revTPSS gives Re2Be in I4/mcm, #140 a formation energy per atom of -0.26 eV atom⁻¹.